Simulation summary

N(CH3)3 adsorbed on Ir(111); detailed balance with unit sticking on r2SCAN+rVV10//rev-vdW-DF2 (remark: the same calculation in rev-vdW-DF2 missed its lab check on binding energies); log10 of the desorption rate constant in s⁻¹ at 200 °C 0.1; log10 of the desorption rate constant in s⁻¹ at 300 °C 3.0; log10 of the desorption rate constant in s⁻¹ at 400 °C 5.1
H2O adsorbed on Si-terminated hexagonal MoSi2(10-11); detailed balance with unit sticking on r2SCAN+rVV10//rev-vdW-DF2 (remark: the same calculation in rev-vdW-DF2 missed its lab check on binding energies); log10 of the desorption rate constant in s⁻¹ at 200 °C 10.6; log10 of the desorption rate constant in s⁻¹ at 300 °C 11.4; log10 of the desorption rate constant in s⁻¹ at 400 °C 12.0
CH4(ads) on Mo(110); detailed balance with unit sticking on optB88-vdW//rev-vdW-DF2 (remark: the same calculation in rev-vdW-DF2 missed its lab check on binding energies); log10 of the desorption rate constant in s⁻¹ at 200 °C 10.8; log10 of the desorption rate constant in s⁻¹ at 300 °C 10.9; log10 of the desorption rate constant in s⁻¹ at 400 °C 11.0
SiCl3F adsorbed on Si-terminated C54-TiSi2(111); detailed balance with unit sticking on optB88-vdW//rev-vdW-DF2 (remark: the same calculation in rev-vdW-DF2 missed its lab check on binding energies); log10 of the desorption rate constant in s⁻¹ at 200 °C 11.6; log10 of the desorption rate constant in s⁻¹ at 300 °C 12.3; log10 of the desorption rate constant in s⁻¹ at 400 °C 12.8